At the DFT (r2SCAN) level, Cd₆PbS₃Se₄ [No. 160] shows a theoretical E_g of 0.23 eV.